[r²SCAN+D3(BJ)-ATM] tetragonal Ca4Mg (space group I4/m), v_Mg^{0}, 25-atom supercell, Ca-rich conditions: defect formation energy = 0.68 eV
[DFT (PBEsol)] orthorhombic Au12CuIn3 (space group Amm2), v_In^{0} (site 2 of 2), 32-atom supercell, elemental reference states: defect formation energy = 1.27 eV
[HSE06 hybrid DFT] Y2TeSe (space group P63/mmc), neutral Y interstitial, 32-atom cell, from the pure elements (remark: doubtful: it includes the strain energy of another functional's geometry): defect formation energy = 4.37 eV
[HSE06 hybrid DFT] NbPt9Zn2 (space group P4/mmm), neutral Pt vacancy (site 2 of 4), 24-atom cell, from the pure elements (remark: doubtful: it includes the strain energy of another functional's geometry): defect formation energy = 1.48 eV
[DFT (PBEsol)] Sc6PtTe2 (space group P31m), neutral N interstitial, 27-atom cell, from the pure elements: defect formation energy = -2.09 eV
[BEEF-vdW] cubic Fe5Al3 (space group Im-3m), v_Fe^{0} (next to 8 Fe), 32-atom supercell, Al-rich conditions (remark: doubtful: it includes the strain energy of another functional's geometry): defect formation energy = 1.19 eV
[PET-OMAD-S (machine-learned potential)] orthorhombic Cd3Zn2S4Te (space group Imm2), Zn_Cd^{0} (site 1 of 3), 30-atom supercell, elemental reference states: defect formation energy = -0.22 eV
[rev-vdW-DF2] hexagonal Ge2Bi2Te5 (space group P-3m1), neutral Te vacancy (next to 3 Ge), 36-atom cell, from the pure elements: defect formation energy = 2.12 eV
[r²SCAN+SOC] Zr4InC2S (space group P-6m2), neutral S vacancy, 32-atom cell, from the pure elements (remark: doubtful: it includes the strain energy of another functional's geometry): defect formation energy = 4.55 eV
[r2SCAN meta-GGA] tetragonal Y2PdCu3Ga4 (space group P-4m2), v_Ga^{0} (site 3 of 3), 30-atom supercell, elemental reference states: defect formation energy = 1.82 eV
[MACE-MPA-0 (machine-learned potential)] Y2C electride (space group R-3m), neutral C vacancy, 36-atom cell, C-rich: defect formation energy = 1.24 eV
[r2SCAN meta-GGA] rhombohedral Sn2In3AuS8 (space group R3m), v_S^{0} (next to 3 In and 1 Sn), 28-atom supercell, elemental reference states: defect formation energy = 1.49 eV
[HSE06 hybrid DFT] cubic MgRuNiGa (space group F-43m), Ni_Ru^{0}, 32-atom supercell, elemental reference states (remark: doubtful: it includes the strain energy of another functional's geometry): defect formation energy = -0.55 eV
[r2SCAN meta-GGA] tetragonal MnPd14Ag (space group P4/mmm), v_Pd^{0} (site 1 of 5), 32-atom supercell, elemental reference states: defect formation energy = 1.34 eV
[PET-OMAD-S (machine-learned potential)] tetragonal AuCuIn4 (space group P4/mmm), v_Au^{0}, 24-atom supercell, elemental reference states: defect formation energy = 1.21 eV
[DFT (PBEsol)] rhombohedral Sc4RhPt2Pd (space group R-3m), Sc_Pd^{0}, 32-atom supercell, elemental reference states: defect formation energy = 2.28 eV
[r²SCAN+rVV10] rhombohedral NaLaSe2 (space group R-3m), v_Se^{0}, 52-atom supercell, elemental reference states (remark: doubtful: the run may have ended in a false, metastable or unconverged electronic or spin state): defect formation energy = 5.05 eV
[HSE06 hybrid DFT] monoclinic LiVF6 (space group C2/m), He_i^{0}, 32-atom supercell, elemental reference states (remark: doubtful: it includes the strain energy of another functional's geometry): defect formation energy = 0.23 eV
[DFT (PBEsol)] tetragonal MgPt6Bi (space group P4/mmm), Mg_i^{0}, 32-atom supercell, elemental reference states: defect formation energy = 2.79 eV
[r²SCAN+D3(BJ)-ATM] trigonal Pt5S4Se3Te3 (space group P3m1), Se_Pt^{0} (site 1 of 5), 45-atom supercell, elemental reference states: defect formation energy = 2.04 eV
[DFT (PBEsol)] rhombohedral Yb3Pd4 (space group R-3), v_Pd^{0} (site 1 of 3), 28-atom supercell, Pd-rich conditions: defect formation energy = 1.14 eV
[DFT (PBEsol)] CaAg5 (space group F-43m), neutral Ca vacancy, 24-atom cell, Ca-rich (remark: doubtful): defect formation energy = 2.67 eV
[DFT (PBEsol)] tetragonal Ir5GaAl4 (space group P4/mmm), v_Ir^{0} (site 1 of 3), 40-atom supercell, elemental reference states: defect formation energy = 1.43 eV
[HSE06 hybrid DFT] trigonal Sc3HfSn2C2 (space group P3m1), v_Sc^{0} (site 3 of 3), 32-atom supercell, elemental reference states (remark: doubtful: it includes the strain energy of another functional's geometry): defect formation energy = 5.29 eV
[r2SCAN meta-GGA] tetragonal CeNi9Si2 (space group I41/amd), Ni_Si^{0}, 24-atom supercell, elemental reference states: defect formation energy = 2.41 eV
[DFT-LDA] Cd3S2Se (space group Immm), neutral H interstitial, 30-atom cell, from the pure elements (remark: doubtful: it includes the strain energy of another functional's geometry): defect formation energy = 0.01 eV
[HSE06 hybrid DFT] orthorhombic Sr5InGe2 (space group Fmmm), Ge_In^{0}, 32-atom supercell, elemental reference states (remark: doubtful: it includes the strain energy of another functional's geometry): defect formation energy = -0.45 eV
[HSE06 hybrid DFT] AgGa6 (space group P4/mmm), neutral Ga vacancy (8-fold site), 28-atom cell, Ga-rich (remark: doubtful: it includes the strain energy of another functional's geometry): defect formation energy = 0.27 eV
[r²SCAN+D3(BJ)] rhombohedral Zr4NbCN4 (space group R3m), v_N^{0} (site 1 of 4), 30-atom supercell, elemental reference states: defect formation energy = 3.63 eV
[DFT (PBEsol)] cubic IrBiTe (space group P213), v_Te^{0}, 48-atom supercell, elemental reference states: defect formation energy = 3.90 eV
[BLYP] monoclinic AgRhF5 (space group C2/c), v_F^{0} (site 1 of 3), 28-atom supercell, elemental reference states (remark: doubtful: it includes the strain energy of another functional's geometry): defect formation energy = 2.94 eV
[HSE06 hybrid DFT] Hf4NbCN4 (space group R3m), neutral Hf vacancy (site 1 of 4), 30-atom cell, from the pure elements (remark: doubtful: it includes the strain energy of another functional's geometry): defect formation energy = 1.98 eV